crystal & space group & functional & result \\
\hline
sphalerite zinc(II) selenide & - & r2SCAN, with polar phonons by Feynman's polaron & effective mass of the large electron polaron 0.134 m₀; m$_{pol}$* (large hole polaron) 0.803 m₀ \\
Sr$_{4}$SnTe$_{5}$ & Imm2, #44 & DD-RSH-CAM with spin-orbit coupling & theoretical bandgap 1.3 eV \\